Calculated properties

Task: estimate the HSE06//r²SCAN+rVV10 result for initially bare tetragonal SrTiO3(001), TiO2-ended, after adsorbing 0.8 HF per nm² (1.21 nm² cell).
Answer: change in the vacuum level from the unmodified surface, with potentials aligned deep in the slab 0.43 eV

Q: What does r²SCAN+rVV10 give for the H-capped Ge(100)-(2×1) dimer surface, one H per dimer atom, after Br substitution of 3.1 H per square nanometre (1.28 nm² supercell) (remark: this method missed its lab check on level shifts)?
A: The change in the vacuum level from the unmodified surface, with potentials aligned deep in the slab is 0.93 eV.